According to DFT-PBEsol, the (010) surface of monoclinic Co₅Cr in Cm (4.9 Å thick) has an average distance from each atom to its closest neighbor of 2.306 Å, a film thickness (nucleus to nucleus) of 3.573 Å and a shortest interatomic distance d_min of 2.131 Å. At the DFT-HSE06 level, the (010) surface of Au3Sb2 in Ibam (17.0 Å film) shows a calculated energy gap of 0.00 eV.